First-principles data

HSE06 hybrid DFT predicts that orthorhombic Cs1 F1 O5 Ta2 (Imma) has a computed band-gap energy of 4.46 eV.
HSE06 hybrid DFT predicts that monoclinic Ca2 Ga1 Mg1 N3 (Cm) has a computed band-gap energy of 2.04 eV.
HSE06 hybrid DFT predicts that KLuHfSe4 (P2/m) has a computed band-gap energy of 1.94 eV.
HSE06 hybrid DFT gives orthorhombic Ba1 In2 Te4 (Cccm) a computed band-gap energy of 1.66 eV.
HSE06+D3 gives rhombohedral Cl1 Hg1 (R3m) a computed band-gap energy of 2.32 eV. As measured, Cl1 Hg1 (I4/mmm) has a band gap of 3.5 eV.
HSE06 hybrid DFT predicts that NaAlS2 (R-3m) has a computed band-gap energy of 3.55 eV.
HSE06 hybrid DFT gives monoclinic Cl10 Pt1 Sc6 (C2/m) a computed band-gap energy of 0.00 eV.
HSE06 hybrid DFT predicts that orthorhombic Cu1 K1 S1 (Pnma) has a computed band-gap energy of 3.00 eV.